Simulation summary

Formula & Space group & Case & Functional & Result & measured \\
\hline
B1 UAs & - & - & r²SCAN+SOC & DOS within ~0.2 eV of EF 1.702 states/eV per atom; largest on-site spin moment 2.140 μB; magnitude of the largest atomic orbital magnetic moment 1.611 μB & ordered moment = 1.89 μB (for U) \\
LaYAgAl & P4mm & - & r²SCAN+SOC & DOS within ~0.4 eV of EF 0.659 states/eV per atom & - \\
PdRuF6 & R-3 & (10-10) surface plane, film thickness 4.3 Å & HSE06 hybrid DFT & net magnetic moment μ 0.25 Bohr magnetons per atom & - \\
Ga4N3As & Cm & (010) surface plane, film thickness 6.7 Å & DFT-LDA & conduction band minimum below the vacuum level 4.46 eV & - \\
Sn2Ge3SeTe4 & Imm2 & (010) surface plane, film thickness 12.0 Å & DFT (PBEsol) & VBM depth below vacuum 3.91 eV & - \\
Cd2ZnHg5S6Se2 & P1 & - & MACE-MPA-0 (machine-learned potential) & volume per atom 26.8 Å^3/atom & - \\
SrZn2 & P6/mmm & silver-for-zinc substitution (AgZn), sublattice concentration 1/24 & DFT (PBEsol) & DOS within ~0.4 eV of EF 0.688 states/eV per atom & - \\
HfB12 & Fm-3m & - & PET-OMAD-S (machine-learned potential) & volume per atom 7.6 Å^3/atom & - \\